Calculated properties

Task: estimate the r2SCAN result for a Ga atom (bonded to 4 O; 3.52 Å from the defect) at interstitial H (charge -1; as a hydroxyl; nearest metals Ga at 2.5 Å, Ga at 2.6 Å, Zn at 2.7 Å, Zn at 2.7 Å and Zn at 3.0 Å) in amorphous In-Ga-Zn oxide (In:Ga:Zn = 2:1:2) (remark: not checked against measurements; a learned potential made the glass; it may ionize in a larger cell; metals trap two of the electrons, and in HSE06 such forms are almost never as stable as charge +1; includes a lasting rearrangement of the glass; without the cell's charged background, about 0.2 eV higher per unit of positive charge; with the core hole its sign may differ).
Answer: initial-state Ga 1s binding-energy shift (relative to its element's mean in the defect-free film) 0.18 eV and initial-state Ga 1s binding-energy shift (relative to the same atom without the defect) 0.12 eV

Q: What does r²SCAN+rVV10 give for perovskite (SrTiO₃)_4 containing 1 substitutional Hf at Ti positions ((001)-oriented film fully strained on SrMoO₃, P1 symmetry, pseudocubic axes a ≤ b) (remark: not checked against measurements; for one orientation of the dopants; from finite fields, so perhaps 2-3% low)?
A: The optical permittivity along a is 4.96, the optical permittivity along b is 4.96 and the optical permittivity along c is 4.93.

Q: What does r²SCAN+rVV10 give for a vdW stack of 4 MoSe₂ monolayers in an AbA/BcB/CbC/AcA arrangement (sites labeled bottom to top, uppercase for anions and lowercase for cations) (remark: not checked against measurements)?
A: The share of the conduction band minimum on layer 1 from the bottom is 16 %, the share of the conduction band minimum on layer 2 from the bottom is 34 %, the share of the conduction band minimum on layer 3 from the bottom is 34 % and the share of the conduction band minimum on layer 4 from the bottom is 16 %.

Task: estimate the transition-state theory on RPBE with r²SCAN+rVV10's prefactor result for a single Ru adatom on W(110) with Zr in a quarter of its top layer (remark: not checked against measurements; the added element's arrangement is assumed).
Answer: rate per path of hopping in the easiest direction (25 °C) 5.3e-17 s⁻¹, rate per path of hopping in the easiest direction (100 °C) 3.2e-11 s⁻¹, rate per path of hopping in the easiest direction (250 °C) 0.00012 s⁻¹ and rate per path of hopping in the easiest direction (400 °C) 0.54 s⁻¹

Task: estimate the scalar-relativistic r²SCAN result for an isolated pair of neutral H and N atoms (lowest electronic state found, spin-unrestricted).
Answer: expectation value of S² (0.05 Å apart) 2.01, expectation value of S² (0.07 Å apart) 2.01, expectation value of S² (0.1 Å apart) 2.01, expectation value of S² (0.125 Å apart) 2.01, expectation value of S² (0.15 Å apart) 2.01 and expectation value of S² (0.2 Å apart) 2.01

Q: What does r2SCAN give for an O atom (bonded to 3 Ga; 3.01 Å from the defect) at interstitial H (charge +1; as a hydroxyl; nearest metals Ga at 2.4 Å, Ga at 2.6 Å, Ga at 2.6 Å, Ga at 3.1 Å and Ga at 3.4 Å) in glassy Ga₂O₃ (remark: not checked against measurements; a learned potential made the glass; includes a lasting rearrangement of the glass; without the cell's charged background, about 0.2 eV higher per unit of positive charge; with the core hole its sign may differ)?
A: The initial-state O 1s binding-energy shift (relative to its element's mean in the defect-free film) is 0.46 eV and the initial-state O 1s binding-energy shift (relative to the same atom without the defect) is 0.34 eV.

Task: estimate the RPBE ΔSCF on r²SCAN+rVV10 geometries result for a C atom (in C2H6Al; bonded to 3 H and Al, and to Ru of the surface) of reacted AlMe3 (split into C2H6Al (on O and Ru) and CH3 (on Ru)) on Ru(0001), with a quarter layer of O in hcp hollows (2×2) (coverage 0.99 per nm²) (remark: not checked against measurements; other products may be lower).
Answer: core-level C 1s binding-energy shift (relative to C bonded to 3 H and Al in gaseous AlMe3, after adding the adsorbate-free surface's work function) -1.02 eV

Task: estimate the r²SCAN+rVV10 result for the band of the O-H stretch of OH bonded to Si (one mode per cell) at the reacting site before the step O-SiH3* + H2O → O-SiH2(OH)* + H2 (earlier: SiH3(NiPr2) binds at O-H and loses NiPr2 as HNiPr2) on α-cristobalite SiO₂(101) surface with 4.9 single silanol groups per nm² (supercell cross-section 1.6 nm²) (remark: such values missed their lab check in r2SCAN+rVV10).
Answer: harmonic wavenumber 3764 cm-1, anharmonic wavenumber (Morse estimate) 3569 cm-1 and harmonic wavenumber with D in place of H 2742 cm-1

Task: estimate the rev-vdW-DF2 result for adsorbed RuO₄ on Al-terminated RuAl(100) (remark: the surface itself rearranges).
Answer: zero-point energy change on adsorption 0.01 eV, work function change on adsorption (one adsorbate per 1.07 nm²) 1.34 eV and highest harmonic wavenumber of the adsorbate 522 cm-1

Q: What does ωB97M-V//ωB97X-D3(BJ) give for the gas-phase EI fragmentation pathway AlF₂Br + e⁻ → AlF₂ + Br⁺ + 2e⁻ (remark: not checked against measurements)?
A: The thermochemical threshold energy at 0 K is 15.98 eV.

Q: What does r2SCAN give for an O atom (bonded to 1 In, 2 Ga and 1 Zn; 2.83 Å from the defect) at interstitial H (charge -1; as H on metal; nearest metals In at 1.9 Å, In at 1.9 Å, Ga at 2.8 Å, Ga at 2.8 Å and Zn at 3.2 Å) in amorphous InGaZnO4 (remark: not checked against measurements; a learned potential made the glass; usually not the lowest form at this charge; includes a lasting rearrangement of the glass; without the cell's charged background, about 0.2 eV higher per unit of positive charge; with the core hole its sign may differ)?
A: The initial-state O 1s binding-energy shift (relative to its element's mean in the defect-free film) is 0.00 eV and the initial-state O 1s binding-energy shift (relative to the same atom without the defect) is -0.27 eV.

Q: What does rev-vdW-DF2 give for the surface reaction HCHO_ads → HCO_ads + H_ads on single-crystal Co(0001) (remark: this method missed its lab check)?
A: The activation barrier from the adsorbed reactant is 0.19 eV and the energy of the transition state relative to the gas-phase reactant is -0.92 eV.